DFT results

At the RPBE level, Mg₂SnO₄ (Pbam) shows an effective mass of electrons of 0.28 mₑ.

At the TPSS level, BiSb₃Se₄Te₂ (Pm) shows a theoretical bandgap of 0.3 eV.

At the SevenNet-l3i5 (machine-learned potential) level, WC-type MoN (remark: without LO-TO splitting) shows a maximum zone-center phonon frequency (no LO-TO splitting) of 367 1/cm.

According to DFT-r2SCAN, PbSn (R-3m) (started as R3m) (remark: doubtful) has an average DOS within approximately ±0.2 eV of the Fermi level of 0.502 states/eV per atom and a ⟨v_F⟩ of 15.53 10⁵ m/s.